orthorhombic LuFeO3 [Pnma, No. 62], (100) facet, 5.5 Å film; HSE12s; E_vac − E_CBM 3.0 eV
F2 H1 Tl1, film, in (100) orientation,, about 9 Å thick (on the ordered crystal's own axes), with Cl for the outermost F; sX-LDA; E_vac − E_CBM 4.7 eV
monoclinic calcium vanadium oxide Ca2V2O7 [C2/m, No. 12], (110) facet, 16.7 Å film; r2SCAN; E_vac − E_CBM 3.5 eV
monoclinic barium calcium silver sulfide Ba2CaAg2S4 [C2/m, No. 12], (010) facet, 4.0 Å film; HSE12; E_vac − E_CBM 1.7 eV
monoclinic Pt1 S1 Se1 [Cm, No. 8], free-standing 2D crystal, 1 layer; r2SCAN (remark: doubtful); E_vac − E_CBM 4.8 eV
CoAsTe [P213], (001) surface, 14.8 Å film; HISS; E_vac − E_CBM 4.3 eV
KLiTlSb [R3m], (11-20) surface, 7.1 Å film; r2SCAN; E_vac − E_CBM 3.1 eV
orthorhombic copper bismuth sulfide CuBiS2 [Fdd2, No. 43], (100) facet, 3.8 Å film; PBEsol; E_vac − E_CBM 3.2 eV
hexagonal B1 Mg3 N3 [P63/m, No. 176], (0001) facet, 6.7 Å film; WC; E_vac − E_CBM 2.9 eV
monoclinic copper tin arsenide CuSn2As3 [Cc, No. 9], (010) facet, 12.4 Å film; HSE06; E_vac − E_CBM 4.5 eV
trigonal calcium lead bromide Ca2PbBr6 [P-31m, No. 162], (10-10) facet, 12.6 Å film; PBEsol; E_vac − E_CBM 2.8 eV
tetragonal ordered HgS0.4Te0.6 [I-4m2, No. 119], (100) facet, 8.9 Å film; HSE06 (remark: doubtful: the cells may differ in a second way, such as a distortion that only some of them made, so their differences needn't come from the stated change); E_vac − E_CBM 4.4 eV
MgAg2GeSe4 [I-4], (100) surface, 5.9 Å film; r2SCAN; E_vac − E_CBM 3.7 eV
monoclinic lead tin selenide Pb5Sn2Se7 [C2/m, No. 12], (001) facet, 9.5 Å film; LDA; E_vac − E_CBM 4.3 eV
tetragonal nickel niobium oxide NiNbO4 [I41md, No. 109], (110) facet, 9.3 Å film; r2SCAN; E_vac − E_CBM 6.9 eV
CrTi2Te4 [C2/m], (110) surface, 3.6 Å film; r2SCAN; E_vac − E_CBM 4.8 eV
cubic silver tin antimonide AgSnSb [F-43m, No. 216], (110) facet, 11.9 Å film; TASK; E_vac − E_CBM 4.1 eV
monoclinic Cd3 S4 Se2 Zn3 [C2, No. 5], (100) facet, 12.1 Å film; LDA; E_vac − E_CBM 4.4 eV
tetragonal cesium platinum hydride Cs2PtH4 [P42/mnm, No. 136], (100) facet, 12.2 Å film; HSE06; E_vac − E_CBM 0.9 eV
cubic thallium chloride TlCl [Fm-3m, No. 225], (001) facet, 12.7 Å film; LDA; E_vac − E_CBM 3.0 eV
orthorhombic barium calcium zinc phosphide BaCaZnP2 [Cmc21, No. 36], (100) facet, 4.2 Å film; r2SCAN+rVV10; E_vac − E_CBM 1.4 eV
LuYO4 [Cm], (010) surface, 3.6 Å film; r2SCAN+D3(BJ)-ATM; E_vac − E_CBM 1.7 eV
Tl2O2ClBr [Pmm2], sheet, 1 layer; HSE06+D3 (remark: doubtful); E_vac − E_CBM 6.1 eV
tantalum molybdenum rhenium sulfide TaMoReS6, free-standing 2D crystal; PBEsol; E_vac − E_CBM 4.4 eV